Simulation summary

Ni_Ru substitution at the metastable configuration of the coincidence-site-lattice interface between RuAl(110) and O-terminated α-quartz SiO2(0001), minimum-energy site, areal solute density 1/1.26 nm⁻², commensurate 10:6 surface cells, θ = 0°, ε(SiO2) = 1.1%, -1% by r²SCAN (remark: an idealized interface, with no sites tried inside the SiO2; the partner has distorted; the clean interface may be only metastable; the host has moments that may be an artifact; the interface was relaxed in a higher electronic state) => Voronoi atomic volume of segregated Ni 16.3 Å³